Computed values

We ran r2SCAN on a Hᵢ-Nᵢ pair in m-hafnium oxide (net spin 0 μB at charge 0 and 1 μB at charge -1) (remark: one charge is never the lowest (negative U); from an extrapolated curve; such values missed their lab check) and found that its structural relaxation energy of the q = -1 state from the atomic positions of the q = 0 state is 3.12 eV and its S_HR in charge state -1, from the geometry of charge state 0 is 81.